DFT results

At the r²SCAN on HSE06 geometries level, Fᵢ in low quartz (silica) (charge 0, spin 1/2, about C1 symmetry, nucleus: O with 2 Si at 1.60 to 1.62 Å, 2.57 Å from the atom with the most spin) shows a quadrupole coupling eQVzz/h of ¹⁷O of -5.00 MHz and a net spin on the atom (in its Voronoi cell) of 0.042 electrons. At the r²SCAN on HSE06 geometries level, Niᵢ in monoclinic hafnium oxide (#14) (charge +3, spin 1/2, about C1 symmetry, nucleus: O with 4 Hf at 2.15 to 2.27 Å, 2.62 Å from the atom with the most spin) shows a quadrupole coupling eQVzz/h of ¹⁷O of -2.16 MHz and a net spin on the atom (in its Voronoi cell) of 0.068 electrons.